With r2SCAN, we obtain for trigonal ordered Cd0.2Zn0.8S (P3m1, trigonal) (+1% isotropic strain within the (0001) plane) a cell volume per atom of 21 Å3/atom.
With PET-MAD-S 1.6 (machine-learned potential), we obtain for monoclinic ordered Hf0.5Ti0.5O2 (P2_1/c, monoclinic) (+1% uniaxial strain parallel to [100]) an E_strain of 0.673 meV atom⁻¹ and a longitudinal stress in uniaxial tension (+) or compression (−) of 1.877 GPa.